Calculated properties

formula, space group, system, method, remark, result
α-cristobalite SiO₂(101) with a single-silanol density of 4.9 nm⁻², -, "band of the bend of OH bonded to Hf and Si (one mode per cell) at the reacting site before the step O-HfBr3* + H → O-HfBr2* + HBr (earlier: HfBr4 binds at O-H and loses Br as HBr), 1.6 nm² surface cell", r²SCAN+rVV10, not checked against measurements, infrared intensity per cell for polarization perpendicular to the surface 120 km/mol
"a-InGaZnO₄ surface, OH coverage 6.9 nm⁻²", -, "reaction O-Hf(NMe2)3* + H2O → O-Hf(NMe2)2(OH)* + HNMe2 (co-reactant's ligand exchange; following O-H* + Hf(NMe2)4 → O-Hf(NMe2)3* + HNMe2; the grafted Hf is bonded to one O and one OH of the surface), 1.16 nm² supercell", RPBE//r²SCAN+rVV10, r2SCAN+rVV10 missed its lab check on barriers; a barrierless path may exist; a higher saddle may lie on the way; one patch of a glass that a learned potential made; other bonds change too; the saddle covers only a later part of the step; the saddle covers only part of the step, ΔE‡_rev (adsorbed products) 0.77 eV
Al₃Hf, I4/mmm, "free-standing (112) nanofilm (thickness 0.94 nm), D0₂₂ structure, 4 atomic layers, 300 K, current along [111̄], by projection on atomic spheres", r²SCAN, -, "layer-resolved ballistic conductance fraction (layer 1 from the top, mixed Al–Hf plane) 32.7 %; layer-resolved ballistic conductance fraction (layer 2 from the top, mixed Al–Hf plane) 17.3 %"
"thermal ALD recipe for PtSi (pulse order: Pt(CH₃)₂(CO)₂, SiCl₄, H₂) on PtSi(011) with Si surface termination (b < a < c cell)", -, "doses: 10 Pa for 2 s then 100 Pa for 10 s then 100 Pa for 10 s, with 5 s purges", a mean-field microkinetic model on r²SCAN+rVV10//rev-vdW-DF2 (worse than guessing on published processes), "this model missed its lab check; growth from the precursor alone may be false; the model has no sink for the precursor's carbon, so any that stays limits growth; saturation is unsure, as dense layers rebuild the surface; no growth of PtSi, with solid SiO2 favoured; that may be false, as this functional puts deposition too far uphill", net growth per cycle (GPC) of Pt at 200 °C 0.00 atoms/nm²; net growth per cycle (GPC) of Si at 200 °C 0.00 atoms/nm²